First-principles data

Calculations on HfCl4 adsorbed on a full inhibitor layer of pyridine (bound by pyridine → C5H4N* + H*; 2.0 per nm²) on amorphous MoO3 with 4.1 × 10¹⁴ OH/cm² (model of Mo native oxide) (surface cell area 1.46 nm²) with r2SCAN+rVV10 (remark: its electronic state is in doubt; one patch of a glass that a learned potential made) yield a shortest distance from the molecule's Cl to the surface's H of 2.05 Å, a shortest distance from the molecule's Hf to the surface's O of 1.91 Å, a Hf height of the precursor above the pristine layer's top heavy atom of -1.0 Å and a net charge of the adsorbed molecule by Bader charge analysis of -0.25 e. Calculations on MoO2Cl2 adsorbed on a full inhibitor layer of butylphosphonic acid (bound by BuPO3H2 + OH* → PC4H10O3* + H2O; 1.4 per nm²) on amorphous WO3 slab with a surface OH density of 4.1 per nm², modeling the native oxide on tungsten (surface cell area 1.46 nm²) with r2SCAN+rVV10 (remark: one patch of a glass that a learned potential made) yield a shortest distance from the molecule's Cl to the surface's H of 1.99 Å, a shortest distance from the molecule's O to the surface's W of 2.20 Å, a shortest distance from the molecule's Mo to the surface's O of 2.03 Å, a Mo height of the precursor above the pristine layer's top heavy atom of -1.6 Å and a net charge of the adsorbed molecule by Bader charge analysis of -0.10 e.